First-principles data

compound; case; method; remark; result
methylated amorphous SiO2 with 2.8 Si-CH3/nm² and 1.4 OH/nm² (model of SiOCH); "(1-ethyl-1,4-cyclohexadiene)(ethylbenzene)ruthenium adsorbed on a full inhibitor layer of acetic acid (bound by AcOH + OH* → C2H3O2* + H2O; 0.7 per nm²), surface cell area 1.45 nm², p = 10 Pa"; transition-state theory on ωB97M-V//r2SCAN+rVV10; "not checked against measurements; crowded by its periodic images; one patch of a glass that a learned potential made; the slab may have a lower form; with estimated vibrations"; log10(equilibrium coverage) of the molecularly adsorbed species at 250 °C, as a fraction of sites and with reactions neglected -7.4
non-crystalline Si3N4 with 4.3 surface NH2 and 4.3 surface NH per square nanometer; "Mo(CO)6 adsorbed on a full inhibitor layer of butanoic acid (bound by nPrCOOH + NH2* → C4H7O2* + NH3; 4.3 per nm²), surface cell area 1.16 nm², p = 10 Pa"; transition-state theory on r2SCAN+rVV10; "not checked against measurements; one patch of a glass that a learned potential made; the slab has a lower form; with estimated vibrations"; log10(equilibrium coverage) of the molecularly adsorbed species at 250 °C, as a fraction of sites and with reactions neglected -8.4
bare Ru(0001); "(1-ethyl-1,4-cyclohexadiene)(ethylbenzene)ruthenium adsorbed on a full inhibitor layer of butylphosphonic acid (bound by BuPO3H2 → PC4H10O3* + ½ H2; 5.7 per nm²), 1.57 nm² cell, gas at 10 Pa"; transition-state theory on r2SCAN+rVV10; "not checked against measurements; crowded by its periodic images; the reference layer relaxed to a lower form; with estimated vibrations"; log10(equilibrium coverage) of the molecularly adsorbed species at 250 °C, as a fraction of sites and with reactions neglected -8.9
W (110), bare; "tetrakis(dimethylamido)hafnium adsorbed on a full inhibitor layer of CF3COOH (bound by CF3COOH → C2OF3* + O* + ½ H2; 3.4 per nm²), less one molecule per cell,, surface cell area 1.48 nm², p = 10 Pa"; transition-state theory on optB88-vdW//r2SCAN+rVV10; "not checked against measurements; the adsorbed precursor is ionized, so this holds only at about one per cell; with estimated vibrations"; log10(equilibrium coverage) of the molecularly adsorbed species at 250 °C, as a fraction of sites and with reactions neglected -0.3
pristine (100) surface of TiN; "tricarbonyl(trimethylenemethane)ruthenium adsorbed on a full inhibitor layer of butanal (bound by butanal → C4H7O* + ½ H2; 5.6 per nm²), less one molecule per cell,, surface cell area 1.78 nm², p = 10 Pa"; transition-state theory on rev-vdW-DF2//r2SCAN+rVV10; "not checked against measurements; with estimated vibrations"; log10(equilibrium coverage) of the molecularly adsorbed species at 250 °C, as a fraction of sites and with reactions neglected -11.4
a-Al2O3 (7.2 OH/nm²); "MoO2Cl2 adsorbed on a full inhibitor layer of tris(dimethylamino)(methyl)silane (bound by SiMe(NMe2)3 + H* → SiC5H15N2* + C2H7N; 1.8 per nm²), surface cell area 1.11 nm², p = 10 Pa"; transition-state theory on HSE06-D3(BJ)//r2SCAN+rVV10; "not checked against measurements; one patch of a glass that a learned potential made; the slab has a lower form; with estimated vibrations"; log10(equilibrium coverage) of the molecularly adsorbed species at 400 °C, as a fraction of sites and with reactions neglected -4.7
amorphous HfO2 with 6.7 OH per nm²; "tetrakis(dimethylamido)hafnium adsorbed on a full inhibitor layer of pyrrole (bound by pyrrole + OH* → C4H4N* + H2O; 3.3 per nm²), less one molecule per cell,, 1.19 nm² cell, gas at 10 Pa"; transition-state theory on rev-vdW-DF2//r2SCAN+rVV10; "not checked against measurements; one patch of a glass that a learned potential made; with estimated vibrations"; log10(equilibrium coverage) of the molecularly adsorbed species at 250 °C, as a fraction of sites and with reactions neglected -7.3
Mo (110), bare; "bis(tert-butylimido)bis(dimethylamido)molybdenum adsorbed on a full inhibitor layer of acetic acid (bound by AcOH → C2H3O* + O* + ½ H2; 3.9 per nm²), surface cell area 1.54 nm², p = 10 Pa"; transition-state theory on optB88-vdW//r2SCAN+rVV10; "not checked against measurements; with estimated vibrations"; log10(equilibrium coverage) of the molecularly adsorbed species at 250 °C, as a fraction of sites and with reactions neglected -5.0